Q: What does binary-encounter-Bethe (BEB) theory on Hartree-Fock orbitals with an ωB97M-V threshold give for gaseous SbCl3(SMe2) (name: trichloro(dimethyl sulfide)antimony) (remark: not checked against measurements)?
A: The Maxwellian electron-impact ionization rate coefficient at T_e = 2 eV is 5.7e-16 m³/s, the Maxwellian electron-impact ionization rate coefficient at T_e = 3 eV is 4.7e-15 m³/s, the Maxwellian electron-impact ionization rate coefficient at T_e = 5 eV is 3.1e-14 m³/s and the Maxwellian electron-impact ionization rate coefficient at T_e = 10 eV is 1.6e-13 m³/s.

Task: estimate the HSE06 ΔSCF on r2SCAN+rVV10 geometries result for a C atom (bonded to H and 2 C, and to Ge of the surface; one of 2 alike) of intact adsorbed benzene on bare Ge(100) slab with p(2×2) dimer buckling (coverage 0.78 per nm²) (remark: not checked against measurements).
Answer: core-level C 1s binding-energy shift (relative to C bonded to H and 2 C in gaseous C6H6) -1.35 eV

Q: What does r2SCAN with HSE06 band edges give for Sc on Nb's site in ferroelectric LiNbO3 (space group R3c) (with the pure elements as reservoirs) (remark: not checked against measurements)?
A: The formation energy for E_F in the middle of the band gap is 0.90 eV and the most stable charge state with the Fermi level at midgap is -2 e.

Q: What does DFT-r2SCAN give for a Ga atom (bonded to 4 O; 3.73 Å from the defect) at interstitial H (charge +1; as a hydroxyl; nearest metals Zn at 2.4 Å, In at 2.6 Å, In at 2.7 Å, In at 2.8 Å and In at 3.4 Å) in amorphous In-Ga-Zn-O (In:Ga:Zn = 3:1:1) (remark: such values missed their lab check; a learned potential made the glass)?
A: The ⁷¹Ga quadrupole coupling constant (C_Q) is -17.0 MHz and the η_Q is 0.18.

Task: estimate the HSE06 ΔSCF on r2SCAN+rVV10 geometries result for an N atom (in C8H24N4Ta; bonded to 2 C and Ta; one of 4 alike) of the adsorbed product of the step O-H* + Ta(NMe2)5 → O-Ta(NMe2)4* + HNMe2 on (010) β-Ga2O3 hydroxylated to 5.8 bridging and 5.8 terminal OH/nm² (coverage 0.73 per nm²) (remark: not checked against measurements; the product may have lower forms).
Answer: N 1s BE shift, ref. N bonded to 2 C and Ta in gaseous Ta(NMe2)5, averaged over 5 such atoms -0.70 eV

Task: estimate the r2SCAN on HSE06 geometries result for a chromium–tin defect pair (Cr_{i}–Sn_{Si}) in elemental silicon (Si) (charge +1, spin 5/2, about C2v symmetry, nucleus: Si with 3 Si at 2.32 to 2.39 Å, 1 Cr at 2.51 Å and 1 Sn at 2.61 Å, 2.51 Å from the atom with the most spin, mean of 2 alike) (remark: the isotropic part lacks core polarization).
Answer: A_iso(²⁹Si) 5.77 MHz and A_dip(²⁹Si) (A∥ = A_iso + 2A_dip) 1.03 MHz

Task: estimate the r2SCAN molecular dynamics result for one impact of a neutral 25 eV H atom on CH3-functionalized amorphous SiO2 (4.1 Si-CH3 per nm²) (incident along the normal, on a line that passes 0.98 Å from H 1.2 Å above the top and 1.54 Å from H 1.4 Å above the top, slab at 0 K, depths below the host's highest atom, negative above it) (remark: one trajectory, not a mean; a learned potential made the glass).
Answer: E_kin,proj(t = 0.1 fs) 25.02 eV, E_kin,proj(t = 1 fs) 25.01 eV, E_kin,proj(t = 2 fs) 24.89 eV, E_kin,proj(t = 2.9 fs) 24.45 eV, E_kin,proj(t = 3.8 fs) 23.53 eV and E_kin,proj(t = 4.7 fs) 23.13 eV

Q: What does rev-vdW-DF2 give for the band of the antisymmetric Rh-N stretch of N bonded to two C and two Rh (mixed with the skeletal bend at N bonded to two C and two Rh; one mode per cell) at the reacting site before the step NMe2* + H* → HNMe2 (earlier: HNMe2 dissociates at a bond to H) on pristine Rh(111) (1.0 nm² cell) (remark: not checked against measurements)?
A: The infrared intensity per cell for polarization perpendicular to the surface is 0.0 km/mol.

Task: estimate the HSE06 ΔSCF on r2SCAN+rVV10 geometries result for a surface Si atom (bonded to 3 N, and to O of the adsorbate; 3.8 Å below the adsorbate-free surface's top heavy atom; one of 2 alike) beside adsorbed atomic O on a-Si3N4 whose surface holds 4.3 F and 4.3 NH per nm² (coverage 0.86 per nm²) (remark: its lab check passed, but had no case like this; one small patch, and a learned potential made the glass; the surface is metastable, as it has a lower form; a bond of the surface opens).
Answer: E_B(Si 2p3/2) (adsorbate-free surface E_vac = 0, calibrated to one experimental line) 106.90 eV and silicon 2p3/2 core-electron binding energy shift (ΔCEBE) from the same level in the substrate -0.19 eV

Q: What does r2SCAN + one-dimensional multiphonon theory with HSE06 coupling give for lanthanum-site nickel in A-type lanthanum sesquioxide (net spin 2 μB at charge -1 and 1 μB at charge -2, in a metastable form at charge -1) (remark: it has rearranged away from the named sites; the host also self-traps holes; other routes probably dominate; such values missed their lab check badly, and real capture can be far faster)?
A: The hole capture cross-section σ_p at 300 K via direct multiphonon emission, defect charge q = -2 before capture is 3e-19 cm².

Task: estimate the LAK on r2SCAN geometries result for rutile GeO2 (P42/mnm) with Ti on 4.17% of the Ge sites (1.5×10²¹ cm⁻³) (periodic array of neutral dopants, at the undoped r2SCAN lattice, no spin-orbit coupling) (remark: not checked against measurements).
Answer: doped-to-undoped conduction band velocity ratio at the filling level for one electron per dopant, corrected for supercell band folding 0.94, unfolded conduction-band spectral weight at the Fermi level expected for one electron per dopant 94 %, proportion of conduction-band wavefunction weight on Ti sites at E_F assuming one electron per dopant 1.1 % and conduction-band character from the original atom on the dopant site before substitution, at the one-electron-per-dopant Fermi level 2.4 %

Task: estimate the LAK on r2SCAN geometries result for a Zn atom (bonded to 4 O at 1.92 to 2.06 Å) in amorphous indium-zinc oxide (1:3 In:Zn) (defect-free, quenched sample 7) (remark: such values missed their lab check; a learned potential made the glass).
Answer: ⁶⁷Zn NMR quadrupolar coupling parameter C_Q -19.3 MHz

Q: What does ωB97M-V/C-PCM//B3LYP-D4 give for the oxidation of Ge(GeH3)(SiH3)2-H (a cluster analogue of SiGe) at its Ge-H bond by ethaneperoxoic acid in aqueous media (3 further explicit waters, etchant at 1 mol/L, one-step oxidation) (remark: this method missed its lab check; probably too high, as this functional overestimates saddles with a long O-O bond)?
A: The free energy of activation (ΔG‡) measured from the separate reactants for rupture of the Ge-H and O-O bonds to give new Ge-O and H-O bonds at 25 °C is 136.4 kJ mol⁻¹.

Task: estimate the DFT-PBEsol result for S substituting for Co at the coincidence interface of Si-terminated CoSi2(111) with N-terminated wurtzite AlN(000-1) (one solute atom per 1.10 nm², matched at 9:13 surface cells, rotated by 13.9°, AlN strained by 0.7% and 0.7%) (remark: not checked against measurements; an idealized interface, with no sites tried inside the AlN; the solute relaxes over 1 Å off that site).
Answer: segregation energy at the most stable site, relative to a substitutional site in bulk CoSi2 (negative = favorable segregation) -0.32 eV

Q: What does transition-state theory on PBEsol with r2SCAN+rVV10's prefactor give for an isolated Mn adatom on Au(111) under 3% biaxial compressive strain (remark: not checked against measurements; the adatom is metastable, as it's lower once it enters or rearranges the surface; only a scale, as the barrier is under 3 kT)?
A: The Γ_hop per path in the easiest direction at 25 °C is 2e+11 s⁻¹, the Γ_hop per path in the easiest direction at 100 °C is 3.2e+11 s⁻¹, the Γ_hop per path in the easiest direction at 250 °C is 5.7e+11 s⁻¹ and the Γ_hop per path in the easiest direction at 400 °C is 7.8e+11 s⁻¹.

Q: What does DFT-HSE06 give for Al on Zr's site next to Al on Zr's site in monoclinic ZrO2 (space group P21/c) (charge -1, spin 1/2, about C1 symmetry, nucleus: O with 1 Al at 1.96 Å and 2 Zr at 2.02 to 2.04 Å, 2.54 Å from the atom with the most spin) (remark: this charge is never the stable one)?
A: The ¹⁷O HFC principal value A_ii (lowest in magnitude) is -0.42 MHz, the oxygen-17 hyperfine interaction tensor eigenvalue with the middle absolute value is -0.54 MHz, the ¹⁷O A-tensor eigenvalue of largest magnitude is -18.0 MHz and the core-polarisation term of the isotropic ¹⁷O HFCC is 4.63 MHz.